t-ZrO2:Al (P42/nmc) with 6.25% Al on the cation sublattice and 1.56% charge-compensating V_O on the O sublattice (Zr30Al2O63 SQS supercell, one configuration, matched to the polar phase's (001) plane at -1% biaxial strain, own lowest-energy orientation) was studied in r2SCAN+rVV10 (remark: this method missed its lab check), where its one third of the trace of the static dielectric tensor at fixed strain equals 37.3, its ε⊥ at constant strain (4-fold axis in-plane) equals 47.8, its lowest principal static κ at fixed strain equals 18.9, its intermediate principal low-frequency dielectric constant at constant strain, ionic plus electronic equals 44.7 and its largest eigenvalue of the static dielectric tensor at fixed strain equals 48.2.